According to r2SCAN, interstitial H in a stack of orthorhombic Hf0.5Zr0.5O2 between W(001) electrodes with 6.0 more O per nm² (3.1 Å inside the electrode from interface 2, 7.5×10¹³ per cm²) (remark: one site in one model) has a length of the shortest bond formed by the H atom, with W of 1.84 Å and a QTAIM atomic charge of H of -0.57 e.